Computed values

PbSn<sub>5</sub>C<sub>2</sub>Ge<sub>4</sub> in C2 by GGA-PBEsol => volume per atom 24 A^3/atom
TiMoC2 in R-3m by r²SCAN => volume per atom 10 A^3/atom